DFT results

With RPBE//rev-vdW-DF2, we obtain for CO on CoAl(110) with mixed Al/Co termination (0.91 nm² surface supercell) (remark: not checked against measurements; at best metastable in rev-vdW-DF2; a forced packing, past saturation; lies above a mixture of thinner and denser layers in rev-vdW-DF2) a ΔE_ads per adsorbate (mean, 14.3 nm^-2, negative = exothermic) of -0.52 eV.
Calculations on Pca21-phase HfO₂ doped with 6.25% Y and 3.12% Ce (cation-site basis) and containing 1.56% compensating O vacancies (O-site basis) (zero stress, single Hf₂₉Y₂CeO₆₃ SQS, homogeneous polarization switching via the tetragonal phase) with r²SCAN (remark: the same calculation in r2SCAN+rVV10 missed its lab check; real films switch at far lower fields) yield an ideal coercive field from the steepest point of the switching energy profile, forward of 14.1 MV/cm and an intrinsic coercive field for backward switching, from the steepest slope of the energy path of 10.9 MV/cm.
Calculations on the gas-phase dissociation Zr(OiPr) → Zr + OiPr with B2GP-PLYP-D3(BJ)//ωB97X-D3(BJ) (remark: not checked against measurements; spin-contaminated; an atom's spin-orbit lowering may be too small) yield a D_0 of 4.95 eV.
With r²SCAN, we obtain for tetragonal (P42/nmc) Hf0.5Zr0.5O2 with Ge on 6.25% of the cation sites (clamped to the polar phase's (111) plane at -3% biaxial strain, in its own lowest orientation, one quasi-random Hf15Zr15Ge2O64 cell) (remark: not checked against measurements; the tetragonal cell is distorted, and is tetragonal only on average) a ⟨ε_∞⟩ of 4.75.
Calculations on an O atom (bonded to 1 In, 1 Ga and 1 Zn; 2.22 Å from the defect) at interstitial H (charge -1; as a hydroxyl; nearest metals In at 2.5 Å, In at 2.5 Å, In at 2.6 Å, Zn at 2.9 Å and Ga at 3.1 Å) in amorphous InGaZnO₄ with HSE06 on r2SCAN geometries (remark: such values missed their lab check; a learned potential made the glass; metals trap two of the electrons, and in HSE06 such forms are almost never as stable as charge +1; includes a lasting rearrangement of the glass) yield a nuclear quadrupole coupling constant C_Q of ¹⁷O of 4.60 MHz.
Calculations on Zr solute at the Σ9(221)[11̄0] STGB in fcc Cu (on a Cu site at a distance of 3.4 Å from the grain boundary plane, 1 solute atom per 0.77 nm² of boundary) with r²SCAN (remark: this method missed its lab check) yield a segregation energy from substitutional solution in bulk copper (negative when the solute is bound) of -0.27 eV.
With rev-vdW-DF2, we obtain for the band of the C-H stretch of CH2 bonded to C and N (the higher in wavenumber of 2 such; one mode per cell) at the reacting site after the step O-H* + Hf(NEtMe)4 → O-Hf(NEtMe)3* + HNEtMe on a-SiO₂ terminated by OH at an areal density of 4.1 nm⁻² (1.5 nm² supercell) (remark: one small patch, and a learned potential made the glass; the product may have lower forms) a d_avg of the bonds involved in the stretching mode of 1.109 angstrom.
With a collision-limit estimate on CCSD(T)//PBE0-D3(BJ), we obtain for the gas-phase reaction SbI → Sb + I (remark: not checked against measurements) a log10 of the upper-bound first-order rate constant (s⁻¹) in the high-pressure limit at 200 °C of -6.5, a log10 of the upper-bound first-order rate constant (s⁻¹) in the high-pressure limit at 300 °C of -2.9 and a log10 of the upper-bound first-order rate constant (s⁻¹) in the high-pressure limit at 400 °C of -0.3.